Relaxed structures from a DFT study of interstitial H in amorphous In-Ge oxide (In:Ge = 5:1)

They can include metastable forms and reference structures, such as a clean host or a free molecule. Learned potentials proposed many of the starting structures, and made any amorphous part.

A periodic cell (Ge10HIn50O95, charge -1), relaxed in HSE06:
156
Lattice="12.6994 0 0 0 12.6994 0 0 0 12.6994" pbc="T T T"
In 6.167 3.137 0.032
O 5.352 10.822 0.084
In 8.899 9.24 0.335
In 0.321 10.578 0.344
In 9.593 2.984 0.352
O 4.202 3.879 0.394
O 0.352 8.48 0.534
O 12.469 12.675 0.541
O 9.488 7.051 0.797
O 6.916 5.533 0.929
O 7.465 12.649 0.876
O 12.43 5.967 1.019
In 3.548 11.247 1.042
In 3.464 1.849 1.092
O 3.087 9.264 1.084
Ge 6.522 11.274 1.301
O 1.667 3.236 1.357
O 7.765 2.724 1.469
In 12.339 3.987 1.488
In 11.37 7.63 1.619
O 11.148 2.168 1.794
O 10.436 9.485 1.834
O 7.479 9.882 1.781
Ge 11.574 0.497 1.93
O 10.178 4.391 1.893
In 2.929 4.91 1.868
O 2.874 0.101 2.145
In 8.599 5.648 2.14
In 5.479 6.702 2.065
O 10.124 12.237 2.095
O 0.989 10.439 2.346
In 8.456 0.76 2.512
In 1.666 8.46 2.523
O 2.982 6.846 2.741
O 5.463 11.492 2.694
O 4.741 2.201 2.756
O 4.947 4.929 3.051
O 5.257 8.443 3.102
O 12.512 0.152 3.334
In 6.47 3.283 3.305
O 7.389 6.789 3.379
O 12.509 7.655 3.393
In 10.066 10.656 3.538
In 1.667 11.888 3.623
O 12.302 3.997 3.678
In 10.23 3.385 3.824
In 6.629 9.854 3.811
O 7.074 1.29 3.933
O 8.266 4.207 3.918
O 8.131 11.386 3.864
In 4.961 0.6 4.013
O 2.414 4.174 3.985
O 9.936 6.895 4.033
O 9.918 1.381 4.171
Ge 0.947 3.597 4.726
Ge 11.403 7.668 4.733
In 3.975 8.043 4.657
O 2.21 9.076 4.681
O 3.544 11.877 4.709
Ge 8.312 7.099 4.812
In 4.144 4.564 5.038
O 10.805 9.282 4.986
O 0.871 1.891 5.086
In 11.769 0.646 5.268
O 7.841 8.722 5.276
O 6.023 3.615 5.433
O 10.395 11.807 5.438
In 8.179 0.079 5.467
O 5.219 9.673 5.537
O 0.871 11.95 5.625
O 3.928 1.764 5.734
O 5.903 12.378 5.718
O 4.506 6.472 5.822
O 10.204 3.763 5.894
O 11.901 6.839 6.149
In 8.082 3.879 6.188
O 8.381 6.058 6.212
Ge 4.621 11.26 6.16
In 2.27 0.737 6.346
O 0.796 4.425 6.269
In 1.536 10.01 6.423
O 8.233 1.753 6.732
In 11.529 4.826 6.949
In 10.477 10.334 6.896
O 8.204 11.178 6.937
O 3.05 11.416 7.111
In 5.278 2.571 7.15
O 3.862 4.233 7.233
In 6.924 9.414 7.211
O 11.597 1.183 7.343
O 12.491 9.515 7.278
In 5.315 5.928 7.71
O 5.371 10.823 7.835
O 6.704 7.477 7.891
O 1.613 1.897 7.96
O 6.719 4.314 7.972
In 1.93 4.217 8.143
O 9.825 8.666 8.083
O 2.731 8.82 8.079
In 8.71 6.872 8.195
In 12.002 7.644 8.219
In 9.642 1.611 8.268
O 5.815 1.171 8.447
O 10.667 6.02 8.401
O 1.261 6.397 8.39
In 7.029 12.18 8.479
Ge 12.67 1.791 8.656
O 12.528 3.647 8.66
O 9.423 3.612 8.826
O 11.029 11.023 8.902
Ge 2.526 7.39 9.081
In 3.519 10.603 9.054
O 7.524 9.976 9.203
O 4.004 6.412 9.299
O 8.796 0.146 9.415
O 1.399 11.118 9.514
Ge 12.516 10.388 9.694
O 11.179 1.815 9.784
In 7.703 4.028 9.916
O 12.545 8.673 9.914
In 9.467 10.008 9.934
O 3.502 12.529 9.955
H 4.492 2.867 10.131
O 0.6 0.805 10.177
In 11.105 4.018 10.24
O 2.387 4.102 10.161
O 8.214 6.244 10.16
In 5.026 1.226 10.479
O 4.522 9.468 10.456
O 6.319 12.233 10.522
O 11.797 5.957 10.837
O 2.22 7.686 10.811
Ge 2.03 12.662 10.873
O 5.98 4.758 11.027
In 6.433 10.157 10.98
O 7.347 2.352 11.165
In 3.884 5.125 11.254
O 10.012 8.593 11.338
O 11.946 11.062 11.28
In 11.547 0.494 11.391
In 9.919 6.544 11.444
In 8.072 0.301 11.453
O 9.44 4.397 11.571
O 8.51 10.875 11.669
In 1.485 3.303 11.834
In 6.717 6.553 11.756
O 2.358 1.4 11.945
In 0.633 6.769 11.937
In 3.717 8.501 12.039
O 12.134 3.244 12.059
O 7.105 8.485 12.057
O 2.097 11.38 12.128
O 9.809 1.089 12.285
O 2.146 5.417 12.505
O 5.107 1.304 12.617
O 4.722 6.803 12.608

A periodic cell (Ge10HIn50O95, charge -1), relaxed in r2SCAN:
156
Lattice="12.6994 0 0 0 12.6994 0 0 0 12.6994" pbc="T T T"
In 6.194 3.391 0.071
O 5.135 10.924 0.14
In 9.395 3.036 0.231
In 8.921 9.335 0.362
O 4.192 4.068 0.485
O 0.475 8.421 0.517
In 0.008 10.475 0.51
O 12.455 12.644 0.687
O 12.403 5.892 0.767
O 9.52 7.156 0.772
O 7.188 0.057 0.896
O 6.825 5.524 0.917
In 3.415 1.853 0.988
In 3.269 11.129 1.22
O 1.699 3.233 1.287
O 3.394 9.09 1.263
Ge 6.354 11.306 1.329
In 12.356 3.915 1.363
O 7.691 2.743 1.557
In 11.456 7.575 1.56
O 10.14 4.372 1.726
O 10.735 9.647 1.695
O 7.427 9.969 1.775
Ge 11.378 0.437 1.958
O 11.172 2.14 1.987
O 9.882 12.234 1.964
In 8.58 5.693 2.059
In 5.197 6.703 2.051
O 2.878 0.181 2.239
In 3.032 4.574 2.243
O 1.307 10.456 2.283
O 3.002 6.633 2.368
In 8.271 0.755 2.524
In 1.864 8.371 2.551
O 4.642 2.309 2.657
O 5.395 11.471 2.81
In 6.418 3.378 3.318
O 4.924 4.951 3.306
O 7.513 7.003 3.253
O 12.688 7.632 3.275
O 5.222 8.329 3.341
O 12.08 12.359 3.391
O 12.226 4.053 3.576
In 10.156 10.801 3.557
In 1.49 12.017 3.618
In 10.165 3.319 3.673
O 8.274 4.322 3.809
O 10.114 7.108 3.841
In 6.655 9.832 3.797
In 4.813 0.645 3.879
O 8.132 11.455 3.885
O 6.908 1.325 3.97
O 9.771 1.311 4.225
O 2.263 4.195 4.225
Ge 11.596 7.762 4.626
Ge 0.729 3.506 4.741
Ge 8.483 7.28 4.659
O 2.302 8.931 4.731
O 0.813 1.705 4.763
O 3.428 12.036 4.797
O 11.118 9.426 4.891
In 4.15 8.071 5.077
O 8.008 8.883 5.2
In 11.696 0.614 5.346
O 6.132 3.633 5.443
In 4.024 4.338 5.414
In 8.192 0.179 5.489
O 3.809 2.051 5.613
O 5.299 9.866 5.565
O 10.302 11.81 5.622
O 0.778 11.87 5.633
O 10.086 3.632 5.782
O 5.676 0.048 5.917
O 8.673 6.208 6.015
O 12.064 6.883 6.022
In 8.084 4.054 6.114
O 4.375 6.332 6.066
In 2.271 0.703 6.19
O 0.216 3.909 6.342
Ge 4.613 11.371 6.272
In 1.534 9.944 6.397
In 11.237 5.029 6.643
In 5.603 2.136 6.842
O 8.023 1.846 6.855
H 2.295 4.631 6.853
In 10.622 10.229 6.907
O 7.992 11.443 6.997
O 2.986 11.38 7.134
In 7.152 9.537 7.279
O 11.646 1.249 7.382
O 12.543 9.375 7.361
O 4.57 3.931 7.565
In 5.451 5.86 7.837
O 6.632 7.6 7.752
O 1.704 1.635 7.927
O 9.368 8.887 7.921
O 5.345 10.928 7.902
O 7.351 4.873 8.005
O 2.86 8.737 7.988
In 8.584 6.855 8.109
O 10.604 6.18 8.221
In 9.655 1.646 8.287
In 2.499 3.714 8.323
In 12.201 7.496 8.334
O 1.266 6.415 8.497
In 6.937 12.295 8.637
O 5.745 1.353 8.682
Ge 0.083 1.677 8.749
O 9.683 3.669 8.824
O 11.056 10.987 8.906
In 3.541 10.509 9.034
Ge 2.601 7.349 9.067
O 3.996 6.277 9.346
O 7.42 10.16 9.315
O 0.502 3.363 9.368
O 8.776 0.224 9.503
O 1.39 10.953 9.625
O 11.211 1.772 9.787
Ge 12.446 10.342 9.848
In 9.379 10.191 9.947
In 7.961 4.192 9.973
O 3.449 12.399 10.011
O 12.421 8.627 10.062
O 0.602 0.631 10.211
O 3.335 3.164 10.21
O 8.22 6.425 10.209
In 11.283 3.988 10.263
O 4.576 9.433 10.447
In 4.698 1.311 10.454
O 11.791 6.028 10.585
O 6.229 12.385 10.669
O 2.242 7.823 10.758
Ge 1.955 12.362 10.923
O 6.047 4.766 10.954
In 6.37 10.287 11.109
In 3.929 5.083 11.275
O 9.985 8.744 11.318
O 7.691 2.599 11.413
In 9.983 6.685 11.374
O 11.86 11.118 11.362
In 8.015 0.409 11.545
In 11.597 0.648 11.534
In 1.5 3.065 11.476
O 9.595 4.548 11.519
O 1.887 5.116 11.574
In 6.686 6.654 11.739
In 0.643 6.791 11.744
O 8.46 10.991 11.76
O 2.296 1.151 11.995
In 3.684 8.579 12.047
O 12.152 2.979 12.071
O 7.067 8.583 12.153
O 1.967 11.134 12.224
O 9.807 1.087 12.437
O 5.078 1.649 12.421
O 4.681 6.814 12.503

A periodic cell (Ge10HIn50O95, charge -1), relaxed in HSE06:
156
Lattice="12.6994 0 0 0 12.6994 0 0 0 12.6994" pbc="T T T"
In 6.183 3.372 0.071
In 9.369 3.032 0.242
O 5.145 10.928 0.158
In 8.914 9.33 0.351
O 4.203 4.068 0.503
O 0.439 8.419 0.486
In 12.692 10.471 0.503
O 12.429 12.633 0.683
O 12.438 5.883 0.806
O 9.536 7.144 0.774
O 7.212 0.039 0.895
O 6.837 5.535 0.928
In 3.405 1.855 0.998
O 3.347 9.097 1.22
In 3.245 11.124 1.153
O 1.717 3.238 1.334
Ge 6.365 11.303 1.336
In 12.367 3.903 1.367
In 11.462 7.579 1.538
O 7.671 2.73 1.552
O 10.13 4.355 1.731
O 10.716 9.649 1.682
O 7.433 9.965 1.772
Ge 11.398 0.45 1.974
O 11.186 2.146 1.982
O 9.9 12.261 1.99
In 8.588 5.682 2.064
In 5.227 6.674 2.078
O 2.875 0.148 2.193
In 3.026 4.592 2.255
O 1.291 10.441 2.272
O 3.022 6.645 2.391
In 8.273 0.746 2.524
In 1.864 8.372 2.549
O 4.668 2.256 2.66
O 5.444 11.474 2.832
In 6.421 3.35 3.326
O 4.924 4.919 3.301
O 7.508 6.963 3.258
O 12.664 7.672 3.261
O 5.239 8.321 3.331
O 12.115 12.382 3.392
In 10.154 10.803 3.542
O 12.232 4.037 3.575
In 1.515 11.995 3.599
In 10.173 3.322 3.685
O 8.271 4.293 3.8
In 6.655 9.843 3.798
In 4.845 0.618 3.884
O 10.089 7.105 3.859
O 8.157 11.448 3.893
O 6.939 1.306 3.98
O 9.81 1.32 4.237
O 2.27 4.209 4.248
Ge 11.57 7.778 4.608
Ge 0.734 3.52 4.749
Ge 8.459 7.273 4.662
O 2.313 8.929 4.73
O 0.811 1.728 4.793
O 3.413 12.067 4.784
O 11.067 9.427 4.875
In 4.157 8.071 5.052
O 7.964 8.866 5.192
In 11.718 0.608 5.353
O 6.141 3.612 5.442
In 4.039 4.342 5.419
In 8.236 0.186 5.489
O 5.273 9.875 5.548
O 3.801 2.077 5.648
O 10.318 11.816 5.634
O 0.799 11.875 5.613
O 10.075 3.692 5.779
O 5.644 0.057 5.916
O 8.622 6.213 6.021
O 4.402 6.341 6.045
O 12.053 6.9 5.993
In 8.077 4.059 6.117
In 2.273 0.719 6.172
O 0.211 3.944 6.333
Ge 4.616 11.368 6.28
In 1.545 9.959 6.38
In 11.246 5.057 6.641
In 5.594 2.138 6.846
O 8.05 1.849 6.85
H 2.281 4.662 6.921
In 10.621 10.23 6.901
O 7.954 11.453 6.977
O 2.993 11.373 7.118
O 12.541 9.386 7.297
In 7.164 9.536 7.29
O 11.642 1.261 7.388
O 4.588 3.95 7.553
In 5.45 5.878 7.835
O 6.641 7.608 7.779
O 1.693 1.623 7.921
O 9.345 8.898 7.896
O 5.34 10.922 7.901
O 7.35 4.877 8.017
O 2.848 8.749 8.025
In 8.584 6.848 8.114
O 10.617 6.224 8.201
In 9.658 1.67 8.294
In 2.525 3.67 8.317
In 12.218 7.532 8.289
O 1.254 6.448 8.497
In 6.939 12.296 8.631
O 5.725 1.333 8.669
Ge 0.077 1.678 8.75
O 9.688 3.677 8.859
O 11.038 10.955 8.908
In 3.535 10.517 9.034
Ge 2.595 7.351 9.082
O 3.998 6.291 9.35
O 7.423 10.176 9.315
O 0.504 3.347 9.378
O 8.75 0.267 9.489
O 1.374 10.966 9.619
O 11.213 1.769 9.792
In 9.374 10.149 9.945
Ge 12.438 10.353 9.855
In 7.963 4.195 9.987
O 12.409 8.64 10.021
O 3.437 12.4 10.014
O 0.588 0.628 10.206
O 3.35 3.159 10.198
O 8.227 6.413 10.221
In 11.284 3.97 10.291
In 4.707 1.289 10.452
O 4.555 9.471 10.476
O 11.784 5.998 10.632
O 6.239 12.384 10.667
O 2.234 7.796 10.777
Ge 1.94 12.377 10.912
O 6.053 4.769 10.976
In 6.369 10.291 11.106
In 3.944 5.068 11.282
O 9.968 8.72 11.315
O 7.676 2.6 11.416
In 1.508 3.06 11.444
In 9.981 6.668 11.379
O 11.853 11.121 11.36
In 8.027 0.403 11.532
In 11.598 0.659 11.544
O 9.593 4.532 11.536
O 1.91 5.095 11.586
O 8.466 10.982 11.743
In 6.697 6.646 11.76
In 0.648 6.75 11.76
O 2.284 1.166 11.987
In 3.699 8.534 12.037
O 12.182 2.977 12.075
O 7.07 8.581 12.129
O 1.928 11.159 12.207
O 9.803 1.103 12.422
O 5.048 1.656 12.411
O 4.696 6.798 12.513

A periodic cell (Ge10HIn50O95, charge -1), relaxed in r2SCAN:
156
Lattice="12.6994 0 0 0 12.6994 0 0 0 12.6994" pbc="T T T"
In 6.169 3.374 0.125
O 5.11 10.925 0.119
In 9.322 3.047 0.273
In 8.871 9.339 0.33
O 4.162 4.035 0.427
O 0.392 8.385 0.529
In 12.596 10.455 0.509
O 12.253 5.855 0.719
O 12.46 12.627 0.719
O 9.447 7.144 0.778
O 7.207 0.014 0.883
O 6.899 5.463 0.871
In 3.397 1.76 1.036
In 3.183 11.117 1.149
O 1.676 3.224 1.229
O 3.322 9.085 1.208
Ge 6.317 11.295 1.329
In 12.341 3.899 1.423
O 7.665 2.709 1.605
In 11.362 7.568 1.597
O 10.682 9.648 1.665
O 10.146 4.277 1.827
O 7.376 9.937 1.761
Ge 11.526 0.399 2.109
In 3.034 4.572 2.138
In 8.593 5.641 2.121
In 5.248 6.756 2.066
O 9.985 12.261 2.09
O 11.374 2.11 2.19
O 2.987 6.62 2.244
O 1.226 10.363 2.187
O 2.858 0.086 2.294
In 8.278 0.69 2.53
In 1.788 8.298 2.491
O 4.671 2.271 2.634
O 5.404 11.494 2.826
O 4.954 4.958 3.191
O 7.346 6.881 3.239
O 12.614 7.552 3.266
O 5.111 8.415 3.303
In 6.411 3.326 3.392
O 12.238 12.265 3.487
In 10.127 10.71 3.609
O 9.937 7.033 3.707
In 10.226 3.251 3.782
O 12.299 4.135 3.75
In 6.582 9.866 3.816
In 1.598 11.543 3.807
In 4.737 0.645 3.922
O 8.285 4.219 3.901
O 8.121 11.447 3.878
O 6.91 1.293 3.98
O 2.433 3.965 4.102
O 9.814 1.258 4.344
Ge 8.331 7.237 4.63
O 2.233 9.343 4.633
Ge 11.504 7.469 4.653
Ge 0.897 3.503 4.785
O 3.437 11.96 4.84
O 11.015 9.175 4.868
O 0.702 1.756 4.98
In 4.01 8.152 5.049
In 4.06 4.888 5.187
O 2.543 6.558 5.234
O 7.934 8.858 5.161
In 11.672 0.502 5.399
In 8.134 0.203 5.491
O 6.031 3.674 5.515
O 3.642 1.9 5.581
O 5.279 9.873 5.626
O 10.346 11.62 5.631
O 10.234 3.764 5.843
O 5.153 6.59 5.843
O 0.721 11.781 5.792
O 5.628 0.103 5.968
O 8.562 6.204 6.011
H 2.081 6.537 6.083
In 8.115 4.005 6.154
In 11.488 5.306 6.203
In 2.161 0.638 6.262
Ge 4.594 11.393 6.299
O 0.693 4.289 6.383
In 1.493 9.865 6.548
O 8.141 1.888 6.83
In 5.218 2.297 6.839
In 10.717 9.989 6.856
O 7.915 11.485 6.971
O 12.542 8.879 7.235
O 2.954 11.352 7.175
O 3.972 4.272 7.272
In 7.14 9.554 7.297
O 11.625 1.244 7.417
In 5.515 5.98 7.775
O 1.637 1.735 7.942
O 10.742 6.221 7.914
O 9.33 8.883 7.936
O 5.319 10.998 7.946
O 7.238 4.796 8.004
O 6.732 7.667 8.01
O 2.864 8.701 8.012
In 8.663 6.836 8.094
In 2.149 3.934 8.235
In 9.659 1.689 8.287
O 1.476 6.243 8.457
O 5.719 1.577 8.649
In 6.899 12.418 8.576
In 12.284 7.299 8.687
Ge 0.036 1.68 8.784
O 11.138 10.834 8.831
O 9.619 3.701 8.899
Ge 2.718 7.324 9.111
In 3.539 10.548 9.059
O 7.428 10.27 9.292
O 0.396 3.42 9.357
O 4.155 6.341 9.377
O 8.751 0.269 9.489
O 1.367 10.984 9.558
O 11.177 1.778 9.831
In 9.38 10.197 9.903
Ge 12.462 10.358 9.92
In 7.894 4.163 9.976
O 3.422 12.462 9.985
O 3.251 3.254 10.123
O 0.567 0.648 10.235
O 8.293 6.358 10.186
O 12.558 8.65 10.196
In 11.223 3.97 10.297
In 4.655 1.398 10.43
O 4.573 9.451 10.432
O 11.805 6.073 10.504
O 6.2 12.47 10.608
O 2.292 7.761 10.773
Ge 1.942 12.407 10.913
O 6.046 4.749 10.955
In 6.366 10.348 11.061
In 3.943 5.069 11.242
O 9.988 8.733 11.292
In 9.979 6.67 11.435
O 11.793 11.153 11.363
In 8.012 0.423 11.53
O 7.682 2.61 11.459
In 1.523 3.103 11.533
In 11.6 0.733 11.635
O 9.637 4.561 11.601
O 1.89 5.156 11.601
In 6.731 6.63 11.725
O 8.461 11.004 11.728
In 0.646 6.794 11.829
O 2.294 1.169 11.997
In 3.777 8.544 12.046
O 12.162 2.971 12.092
O 7.049 8.591 12.069
O 1.897 11.142 12.16
O 5.046 1.639 12.413
O 9.781 1.106 12.511
O 4.741 6.785 12.524

A periodic cell (Ge10HIn50O95, charge -1), relaxed in HSE06:
156
Lattice="12.6994 0 0 0 12.6994 0 0 0 12.6994" pbc="T T T"
In 6.168 3.377 0.121
O 5.116 10.917 0.13
In 9.3 3.046 0.282
In 8.873 9.343 0.317
O 4.179 4.054 0.446
O 0.376 8.384 0.515
In 12.592 10.458 0.516
O 12.27 5.849 0.736
O 12.424 12.622 0.723
O 9.463 7.139 0.776
O 6.917 5.464 0.87
O 7.221 12.69 0.87
In 3.402 1.755 1.042
In 3.173 11.107 1.116
O 1.689 3.228 1.238
O 3.285 9.086 1.178
Ge 6.323 11.284 1.328
In 12.339 3.893 1.425
O 7.646 2.695 1.6
In 11.367 7.578 1.576
O 10.672 9.653 1.658
O 10.129 4.27 1.833
O 7.383 9.933 1.755
Ge 11.522 0.412 2.123
In 3.026 4.579 2.146
In 8.598 5.643 2.124
In 5.247 6.732 2.079
O 9.985 12.279 2.129
O 11.353 2.117 2.169
O 2.984 6.622 2.245
O 1.215 10.354 2.195
O 2.868 0.062 2.26
In 8.257 0.671 2.521
In 1.779 8.295 2.482
O 4.685 2.231 2.642
O 5.442 11.499 2.835
O 4.944 4.942 3.198
O 7.336 6.839 3.249
O 12.59 7.567 3.255
O 5.127 8.401 3.295
In 6.406 3.308 3.401
O 12.267 12.305 3.487
In 10.119 10.707 3.619
O 12.306 4.109 3.733
O 9.907 7.029 3.713
In 10.223 3.25 3.79
In 6.582 9.871 3.814
In 1.607 11.556 3.787
In 4.748 0.628 3.939
O 8.273 4.191 3.901
O 8.135 11.441 3.889
O 6.937 1.285 3.985
O 2.432 3.967 4.109
O 9.856 1.264 4.377
Ge 8.31 7.226 4.633
Ge 11.475 7.464 4.634
O 2.248 9.326 4.635
Ge 0.894 3.505 4.787
O 3.428 11.953 4.826
O 10.983 9.159 4.866
O 0.699 1.768 5.008
In 4.023 8.149 5.031
O 7.904 8.843 5.148
In 4.056 4.892 5.194
O 2.561 6.561 5.221
In 11.681 0.5 5.41
In 8.163 0.217 5.49
O 6.021 3.657 5.52
O 3.631 1.875 5.589
O 5.269 9.873 5.615
O 10.378 11.602 5.634
O 10.224 3.814 5.829
O 0.74 11.78 5.775
O 5.132 6.586 5.865
O 5.606 0.097 5.953
O 8.529 6.205 6.018
In 8.105 4.006 6.147
H 2.093 6.542 6.061
In 11.493 5.325 6.204
In 2.152 0.634 6.266
Ge 4.589 11.388 6.292
O 0.679 4.305 6.369
In 1.506 9.865 6.527
O 8.177 1.903 6.817
In 5.182 2.305 6.841
In 10.739 9.978 6.858
O 7.887 11.505 6.955
O 12.56 8.893 7.225
O 2.956 11.344 7.165
O 3.95 4.26 7.266
In 7.15 9.567 7.295
O 11.622 1.242 7.431
In 5.531 5.998 7.783
O 1.625 1.731 7.942
O 10.755 6.266 7.899
O 9.324 8.894 7.918
O 5.312 10.998 7.937
O 7.231 4.793 8.011
O 6.752 7.678 7.997
O 2.854 8.71 8.042
In 8.671 6.844 8.089
In 2.149 3.916 8.245
In 9.665 1.719 8.291
O 1.478 6.254 8.468
O 5.68 1.554 8.63
In 6.892 12.422 8.57
In 12.303 7.308 8.688
Ge 0.031 1.684 8.792
O 11.126 10.802 8.85
O 9.63 3.714 8.928
Ge 2.721 7.325 9.121
In 3.536 10.557 9.055
O 0.392 3.419 9.349
O 7.433 10.284 9.284
O 4.159 6.343 9.368
O 8.71 0.334 9.472
O 1.362 10.996 9.573
O 11.182 1.783 9.84
In 9.374 10.146 9.897
Ge 12.464 10.361 9.929
In 7.901 4.177 9.983
O 3.412 12.462 9.994
O 3.248 3.263 10.129
O 0.56 0.652 10.239
O 8.304 6.355 10.187
O 12.572 8.655 10.182
In 11.234 3.963 10.318
In 4.655 1.382 10.425
O 11.808 6.073 10.515
O 4.56 9.485 10.453
O 6.206 12.469 10.608
O 2.303 7.738 10.787
Ge 1.93 12.415 10.914
O 6.051 4.768 10.964
In 6.37 10.353 11.053
In 3.955 5.064 11.251
O 9.982 8.712 11.29
In 9.983 6.656 11.437
O 11.808 11.151 11.371
In 8.021 0.425 11.511
O 7.675 2.627 11.46
In 1.542 3.108 11.548
In 11.604 0.744 11.643
O 9.656 4.553 11.618
O 1.91 5.154 11.618
In 6.745 6.63 11.745
O 8.47 10.999 11.704
In 0.651 6.774 11.839
O 2.291 1.176 11.998
In 3.79 8.525 12.04
O 7.067 8.593 12.039
O 12.191 2.974 12.091
O 1.876 11.166 12.164
O 5.026 1.667 12.396
O 9.776 1.122 12.489
O 4.762 6.792 12.54

A periodic cell (Ge10In50O95), relaxed in r2SCAN:
155
Lattice="12.6994 0 0 0 12.6994 0 0 0 12.6994" pbc="T T T"
In 6.176 3.361 0.11
O 5.095 10.912 0.106
In 9.326 3.046 0.226
In 8.875 9.336 0.309
O 4.175 4.038 0.45
O 0.366 8.398 0.497
In 12.556 10.472 0.471
O 12.287 5.873 0.729
O 9.438 7.134 0.75
O 12.471 12.64 0.688
O 7.191 0.015 0.863
O 6.909 5.437 0.88
In 3.392 1.793 1.038
In 3.135 11.145 1.072
O 1.683 3.244 1.226
O 3.306 9.113 1.176
Ge 6.309 11.287 1.302
In 12.341 3.904 1.391
O 7.681 2.691 1.581
In 11.339 7.558 1.587
O 10.694 9.65 1.634
O 7.402 9.958 1.732
O 10.155 4.25 1.779
Ge 11.553 0.408 2.089
In 3.006 4.65 2.101
In 8.625 5.62 2.1
In 5.32 6.683 2.093
O 10.009 12.276 2.05
O 11.436 2.113 2.212
O 1.211 10.387 2.151
O 2.884 0.085 2.265
In 1.713 8.301 2.303
O 3.021 6.685 2.369
In 8.29 0.669 2.497
O 4.692 2.264 2.646
O 5.443 11.484 2.828
O 4.954 4.9 3.228
O 12.632 7.551 3.241
O 5.247 8.429 3.207
O 7.367 6.813 3.256
In 6.468 3.308 3.353
O 12.227 12.234 3.471
In 10.202 10.734 3.576
O 12.229 4.184 3.743
O 9.97 7.045 3.666
In 10.239 3.232 3.765
In 6.676 9.901 3.797
In 1.596 11.534 3.799
In 4.803 0.604 3.852
O 8.325 4.2 3.886
O 8.19 11.451 3.853
O 6.954 1.276 3.979
O 2.298 4.076 4.037
O 9.859 1.246 4.347
Ge 8.384 7.232 4.604
Ge 11.535 7.485 4.639
O 2.157 9.362 4.67
Ge 0.811 3.536 4.768
In 3.963 8.342 4.772
O 11.032 9.188 4.839
O 3.402 12.083 4.843
O 0.716 1.781 4.937
O 7.951 8.839 5.146
In 4.037 4.363 5.174
In 11.709 0.492 5.402
In 8.244 0.179 5.479
O 6.097 3.671 5.51
O 3.414 6.403 5.546
O 5.253 9.942 5.512
O 3.734 2.106 5.585
O 10.352 11.629 5.637
O 10.258 3.739 5.846
O 0.753 11.829 5.789
O 5.601 0.128 5.958
O 8.623 6.19 5.979
O 4.78 6.846 6.086
In 2.219 0.74 6.197
In 8.171 4.01 6.151
In 11.466 5.323 6.201
Ge 4.593 11.405 6.3
O 0.674 4.31 6.37
In 1.479 9.919 6.618
O 8.095 1.873 6.825
In 5.449 2.183 6.821
In 10.698 9.97 6.836
O 7.887 11.467 6.937
O 12.526 8.877 7.211
O 2.978 11.393 7.171
O 4.055 4.26 7.342
In 7.141 9.524 7.285
O 11.627 1.263 7.397
O 6.703 7.587 7.827
O 1.653 1.78 7.895
In 5.46 5.886 7.85
O 10.738 6.222 7.922
O 9.302 8.871 7.905
O 5.337 10.946 7.911
O 7.241 4.779 7.984
In 8.649 6.823 8.064
O 2.798 8.743 8.075
In 2.175 3.984 8.241
In 9.656 1.677 8.282
O 1.473 6.224 8.551
In 6.919 12.362 8.589
O 5.769 1.532 8.681
Ge 0.051 1.71 8.748
In 12.295 7.302 8.669
O 11.131 10.823 8.798
O 9.607 3.695 8.862
Ge 2.706 7.344 9.143
In 3.549 10.549 9.059
O 0.406 3.439 9.339
O 7.43 10.227 9.281
O 4.151 6.37 9.435
O 8.78 0.222 9.476
O 1.349 11.02 9.495
O 11.183 1.798 9.805
In 9.39 10.218 9.89
Ge 12.464 10.367 9.887
In 7.896 4.162 9.963
O 3.431 12.462 9.972
O 3.254 3.262 10.132
O 0.582 0.691 10.205
O 8.262 6.374 10.155
O 12.574 8.661 10.176
In 11.221 3.982 10.26
In 4.659 1.393 10.431
O 4.595 9.438 10.415
O 11.793 6.08 10.495
O 6.207 12.444 10.612
O 2.305 7.772 10.819
O 6.044 4.743 10.949
Ge 1.936 12.427 10.877
In 6.377 10.333 11.059
In 3.936 5.065 11.26
O 9.991 8.741 11.273
O 11.774 11.173 11.321
O 7.681 2.598 11.434
In 9.96 6.682 11.393
In 8.017 0.414 11.52
In 1.515 3.098 11.51
In 11.602 0.744 11.601
O 9.619 4.569 11.556
O 1.891 5.15 11.653
In 6.729 6.613 11.733
O 8.459 10.997 11.714
In 0.639 6.795 11.796
O 2.301 1.169 11.986
In 3.841 8.529 12.046
O 12.152 2.981 12.071
O 7.038 8.575 12.074
O 1.856 11.144 12.1
O 5.041 1.642 12.413
O 9.786 1.104 12.491
O 4.748 6.757 12.569
